We ran r²SCAN on r²SCAN+rVV10 geometries on an Al atom (in CH3AlCl; bonded to C and Cl, and to 2 O of the surface) of reacted AlMe2Cl (split into CH3AlCl (on O) and CH3 (on O)) on bare a-InGaZnO4 (0.86 nm⁻² coverage) (remark: one small patch, and a learned potential made the glass; other products may be lower) and found that its ground-state Bader charge of Al is 2.38 e, its Al Bader charge (core-hole state, incl. hole charge) is 2.63 e and its Bader electron gain ΔN of the adsorbate in response to core ionization (overestimates the transferred charge) is 0.25.

When the reaction RuO4 → RuO3* + O* at a full inhibitor layer of CF3COOH (bound by CF3COOH → C2O2F3* + ½ H2; 6.3 per nm²), less one molecule per cell, on clean (0001) facet of Ru (surface cell area 1.57 nm²) is calculated with rev-vdW-DF2//r²SCAN+rVV10 (remark: not checked against measurements; the inhibitors move aside, over an unknown barrier), the reaction energy to the adsorbed products, relative to the separated reactants is -4.08 eV.

We ran r²SCAN on S at an interstitial site in cubic nickel monoaluminide (space group Pm-3m, #221) (remark: not checked against measurements; may not be converged with the cell's size) and found that its formation energy relative to the most stable S site in the extreme Ni-rich limit, where a native defect has zero formation energy is 2.69 eV, its formation energy relative to the most stable S site in the extreme Al-rich limit, where a native defect has zero formation energy is 2.55 eV and its formation energy relative to the most stable S site, at the midpoint of the chemical potential range is 2.18 eV.

When the reaction pyridine → C5H4N* + H* (by C-H scission, on the surface's metal atoms) on clean TiN(100) (surface cell area 1.16 nm²) is calculated with rev-vdW-DF2//r²SCAN+rVV10 (remark: not checked against measurements; its electronic state is in doubt), the reaction energy to the adsorbed products, relative to the separated reactants is -0.35 eV.

When the reactant complex of the gas-phase reaction MoOF4 + B(OH)(OSiH3)2 → MoO(OB(OSiH3)2)F3 + HF (singlet; second reactant: a molecular model of boron's hydroxyl; surface modeled: silica) is calculated with PBE0-D3(BJ)//ωB97X-D3(BJ) (remark: not checked against measurements), the 298 K enthalpy referenced to the isolated reactants is -53.0 kJ mol⁻¹.

We ran HSE06 on r²SCAN+rVV10 geometries on h-BN-like Zn0.67Mg0.33O with 2.08% Ge and 2.08% compensating vacancies on the cation sublattice, constrained to be planar (fully relaxed Zn30Mg16GeO48 supercell, one special quasi-random structure) (remark: not checked against measurements) and found that its energy relative to the wurtzite-type (B4) structure is 48.3 meV per formula unit.

When the surface reaction cyclo[C(CC)CHCHCHCHCH](ads) → cyclo[C(CC)CCHCHCHCH](ads) + H(ads) on Mo(111) is calculated with r²SCAN+rVV10//rev-vdW-DF2 (remark: not checked against measurements), the reaction energy E_rxn, non-interacting separate adsorbates is -0.38 eV.

When the gas-phase protolysis Ni(CH2CHCH2)Cp + HCOOH → Ni(CH2CHCH2)(HCOO) + CpH is calculated with ωB97X-D3(BJ), the new Ni–O bond length in the first product is 1.97 Å, the Mayer bond order of the new Ni-O bond in the first product is 0.99, the Hirshfeld partial charge on the Ni atom of the first product is 0.18 e, the H–C internuclear separation for the new bond in the second-listed product is 1.11 Å and the H–C Mayer bond order in the second product (new bond) is 0.92.

When the band of the rock of CH3 bonded to C (mixed with the C-C stretch of CH3 bonded to C; N-C stretch of CH3 bonded to N; the 3rd highest in wavenumber of 4 such; 2 modes per cell) at the reacting site after the step Hf(NEtMe)4 → Hf(NEtMe)3* + NEtMe* on Si(100)-p(2×2) (clean, buckled dimers) (1.2 nm² surface cell) is calculated with r²SCAN+rVV10 (remark: the product may have lower forms), the proportion of the band due to the named motion is 24 %.

When one He atom on free-standing monolayer 1H-WS2 with two S vacancies, one in each face and as close as they can be is calculated with rev-vdW-DF2 on r²SCAN+rVV10 geometries (remark: r2SCAN+rVV10 missed its lab check on the few such cases measured; bonds of the sheet break open; partly strain, at r2SCAN+rVV10's lattice constant), the relative energy of the membrane-crossing TS (free gas + sheet = 0) is 4.68 eV and the energy barrier Eb for crossing the membrane from the physisorption well is 4.71 eV.

When Bi substituting for P at an intrinsic stacking fault (ISF) on (111) in cubic gallium phosphide (space group F-43m, #216) (charge state 0) is calculated with r²SCAN (VASP), the relaxation volume far from the fault is 17.6 Å^3.

When gaseous Ru(OH)3 (name: trihydroxoruthenium) is calculated with ωB97M-V//ωB97X-D3(BJ), the ΔE for cation relaxation from the neutral equilibrium structure is -0.29 eV.

We ran RPBE//rev-vdW-DF2 on dissociation of adsorbed SiH4 into adsorbed SiH3 and an adsorbed H atom on Si-terminated MnP-type RhSi(011) (axes b < a < c) (remark: not checked against measurements) and found that its reaction energy E_rxn, non-interacting separate adsorbates is -0.95 eV.

We ran CCSD(T)//ωB97X-D3(BJ) on the electron-attachment-induced fragmentation of vapor-phase CH3CHF into CH3CH⁻ and neutral F (parent molecule: 1-fluoroethyl radical) (remark: not checked against measurements) and found that its thermodynamic energy threshold E_thr at 0 K is 4.80 eV.

We ran RPBE + transition-state theory with a kT/h prefactor on a near-interface sulfur vacancy in the hBN/monolayer MoS2 heterostructure (1.5 Å into the monolayer MoS2 from interface 1, total charge 0, reaction: the S vacancy + H2 → 2 H on its cations) (remark: one path at one site in one model; may include a change elsewhere in the stack; not checked against measurements) and found that its base-10 logarithm of the zero-point-corrected forward rate in s⁻¹ at 125 °C is 8.8, its base-10 logarithm of the zero-point-corrected forward rate in s⁻¹ at 400 °C is 10.7, its zero-point-corrected log10 of the reverse reaction rate in s⁻¹ at 125 °C is 1.8 and its zero-point-corrected log10 of the reverse reaction rate in s⁻¹ at 400 °C is 6.6.

We ran harmonic transition-state theory on r²SCAN+rVV10//rev-vdW-DF2 on the surface step CoCl2* + H* → CoCl* + HCl* on the Co/Si-terminated (110) face of CoSi2 (remark: the same calculation in rev-vdW-DF2 missed its lab check on barriers) and found that its log10(kf/s⁻¹) at 200 °C, per site at unit coverages is -2.6, its log10(kf/s⁻¹) at 300 °C, per site at unit coverages is 0.5, its log10(kf/s⁻¹) at 400 °C, per site at unit coverages is 2.8 and its base-10 logarithm of the per-site reverse rate constant in s⁻¹ at 300 °C and unit coverages is 1.3.